First-principles data

Q: What does DFT-LDA give for MgSiAs2 [Pna21]?
A: The mean electron mass is 0.37 m_e.

Q: What does r²SCAN give for Ba2SrO3 [Cmcm] (remark: doubtful)?
A: The mean electron mass is 0.64 m_e.

Q: What does BEEF-vdW give for K2AlO2F [P-3m1]?
A: The mean electron mass is 0.43 m_e.

Task: estimate the r²SCAN result for TlScCl2F4 [C2/m] (remark: doubtful).
Answer: mean electron mass 1.00 m_e

Q: What does DFT-LDA give for the sodium lithium titanium oxide Na2Li2TiO4 [C2/m] (remark: doubtful)?
A: The mean electron mass is 1.68 m_e.

Q: What does vdW-DF-C09 give for Na2BaSiS4 [I-42m]?
A: The mean electron mass is 0.48 m_e.

Q: What does r²SCAN give for Cs2MgPbSe2S2 [C2] (remark: doubtful)?
A: The mean electron mass is 1.47 m_e.

Q: What does HSE give for La2InFeO6 [R-3] (remark: not the ground state)?
A: The mean electron mass is 1.69 m_e.